crystal & space group & method & spectral extent of optical hyperbolicity [eV] & average interband contribution to Im(ε) in the 800–2500 nm range \\
\hline
orthorhombic Zn$_2$AuHf & Cmcm & r2SCAN & 0.00 & 31 \\
tetragonal In$_{12}$ZnMg$_3$ & P4/mmm & r2SCAN & 0.00 & 95 \\
Ca2Au2InGa3 & Cm & r2SCAN & 0.00 & 32 \\
tetragonal InNi$_4$Sr$_2$Ge$_3$ & P-4m2 & r2SCAN & 0.00 & 34 \\
YMg2P2 & P-3m1 & r2SCAN & 0.98 & 3.5 \\
rhombohedral In$_3$Ag$_8$Sr & R3m & r2SCAN & 0.00 & 46 \\
tetragonal Zn$_9$Au$_4$Ca & I4/mcm & r2SCAN & 0.00 & 58 \\
tetragonal Pt$_2$PdV & I4/mmm & r2SCAN & 0.00 & 57 \\
tetragonal Al$_5$Sc$_4$Sr & P4/mmm & r2SCAN & 0.17 & 28 \\
trigonal Pt$_2$PdYGe$_2$ & P-3m1 & r2SCAN & 0.00 & 31 \\
tetragonal Au$_3$Sr$_5$ & I4/mcm & r2SCAN & 0.00 & 35 \\
LaNiRhGa2 & P4/nmm & r2SCAN & 0.00 & 37 \\
tetragonal Ir$_2$MgGe$_2$ & P4/nmm & r2SCAN & 0.00 & 31 \\
orthorhombic Al$_9$Pt$_4$Sc$_{11}$ & Cmmm & r2SCAN & 0.00 & 33 \\
tetragonal AgRuCa$_2$N & P4/mmm & r2SCAN & 0.00 & 29 \\
tetragonal Ga$_8$Cu$_4$Ca & I4/mmm & r2SCAN & 0.00 & 68 \\
monoclinic SnIn$_3$Ir & C2/m & r2SCAN & 0.00 & 47 \\
tetragonal CuPt$_3$Ca$_2$Sb$_4$ & P-4m2 & r2SCAN & 0.00 & 31 \\
La2IrAgZn & P21/m & r2SCAN & 0.00 & 44 \\
Sc6Ir5Ag & Immm & r2SCAN & 0.00 & 55 \\
tetragonal Zn$_2$AgMg & P4mm & r2SCAN & 0.00 & 52 \\
monoclinic Ga$_4$Rh$_4$La$_3$ & C2/m & r2SCAN & 0.00 & 43 \\
orthorhombic Pt$_3$MgCa$_3$ & Cmcm & r2SCAN & 0.00 & 29 \\
tetragonal Al$_2$Mg$_2$Ba & I4/mmm & r2SCAN & 0.00 & 20 \\